Calculations on rock-salt InN (Fm-3m) (+2.25% shear strain between [110] and [001]) with LDA yield a strain energy of 2.515 meV atom⁻¹ and a shear stress of 2.891 GPa.
Calculations on ordered Mg0.5Zn0.5O (#156) (P3m1 ordering, 17% unlike pairs) with PBE+D3 (remark: doubtful: it includes the strain energy of another functional's geometry) yield a relative energy vs. the P3m1 ordering with 33% heteroatomic pairs of 2.151 meV atom⁻¹.
As measured, ZnSiO3 (phase not stated) has a formation enthalpy of -294.6 kcal/mol, or -2.555 eV/atom (298 K). Calculations on zinc metasilicate (#12) with PBE yield a formation enthalpy of -2.06 eV/atom.
With rSCAN, we obtain for ordered SnS1.75Se0.25 (#160) (remark: doubtful: it includes the strain energy of another functional's geometry) a formation enthalpy of -0.49 eV/atom.